- undercoordinated As with one dangling bond, two bonds to Ga and one to Al near the interface of Al2O3-capped, As-terminated GaAs(001), 1.0 Å into the GaAs from interface 2, the lower As-terminated (001) face of GaAs against Al2O3, total charge 0, reaction: As-H + H2O → As-OH + H2: HISS (remark: one path at one site in one model; more than one step, with one saddle converged; not checked against measurements) energy of the transition state relative to the neutral passivated site alone and H2O in the gas 2.86 eV
- As dangling bond (back-bonds to one As, one Ga and one In) near Al2O3 on In0.5Ga0.5As(001) with an As-terminated surface, 1.4 Å into the In0.5Ga0.5As from interface 2, the lower As-terminated (001) face of In0.5Ga0.5As against Al2O3, total charge 0, reaction: As-H + H2O → As-OH + H2: HISS (remark: one path at one site in one model; an end point may not be fully relaxed; may include a change elsewhere in the stack; more than one step, with one saddle converged; not checked against measurements) energy of the transition state relative to the neutral passivated site alone and H2O in the gas 1.50 eV